{"compound": "half-Heusler NiSnTh", "method": "SevenNet-l3i5 (machine-learned potential)", "vL (polycrystal) [km/s]": 4.173, "transverse acoustic velocity vT in polycrystalline form [km/s]": 1.897, "ΘD (elastic) [K]": 221.9}